{"compound": "Hf5Ni12", "space_group": "I-4m2, No. 119", "method": "DFT (r2SCAN)", "density [g/cm³]": 11.30, "energy above competing phases [meV/atom]": 134, "cohesive energy [eV/atom]": 5.52, "states at Fermi level [per eV per atom]": 0.57}
{"compound": "Nb2Re4BeC", "space_group": "Amm2, No. 38", "system": "spin-restricted", "method": "DFT (r2SCAN)", "density [g/cm³]": 14.97, "cohesive energy [eV/atom]": 6.94, "states at Fermi level [per eV per atom]": 0.35}
{"compound": "Mn2V3F12", "space_group": "C2, No. 5", "method": "r2SCAN+U", "density [g/cm³]": 3.80, "energy above competing phases [meV/atom]": 63}
{"compound": "Li5AlS4", "space_group": "P21/m, No. 11", "method": "DFT-PBE", "density [g/cm³]": 1.87, "cohesive energy [eV/atom]": 3.70}
{"compound": "Mn3Fe2Ti3O12", "space_group": "P1", "method": "r2SCAN+U", "density [g/cm³]": 4.75, "energy above competing phases [meV/atom]": 25}
{"compound": "Li2GaBO4", "space_group": "Pc, No. 7", "method": "DFT (r2SCAN)", "density [g/cm³]": 3.70, "cohesive energy [eV/atom]": 5.32}
{"compound": "Ca2LuF7", "space_group": "Cmme, No. 67", "method": "DFT (r2SCAN)", "density [g/cm³]": 4.94, "energy above competing phases [meV/atom]": 66, "cohesive energy [eV/atom]": 5.70}
{"compound": "SrCu2GeSe4", "space_group": "Ama2", "method": "DFT (r2SCAN)", "density [g/cm³]": 5.25, "energy above competing phases [meV/atom]": 12, "cohesive energy [eV/atom]": 3.76, "experimental value": "density 5.279 g/cm³ (orthorhombic, single crystal, from X-ray cell)"}